DFT results

decomposition of adsorbed CH2OH to adsorbed CH2 and adsorbed OH on the Mo(110) surface | harmonic transition-state theory on rev-vdW-DF2 (remark: this method missed its lab check on barriers) | log10(kf/s⁻¹) at 200 °C 11.1 | log10(kf/s⁻¹) at 300 °C 11.5 | log10(kf/s⁻¹) at 400 °C 11.7 | log₁₀(k_−1/s⁻¹), reverse step, per site with θ = 1 for each reacting adsorbate, T = 300 °C -4.4
SiOH* → OH* + Si* on Ru(10-15) | harmonic transition-state theory on rev-vdW-DF2 (remark: this method missed its lab check on barriers) | log10(kf/s⁻¹) at 200 °C 2.5 | log10(kf/s⁻¹) at 300 °C 4.3 | log10(kf/s⁻¹) at 400 °C 5.5 | log₁₀(k_−1/s⁻¹), reverse step, per site with θ = 1 for each reacting adsorbate, T = 300 °C 4.5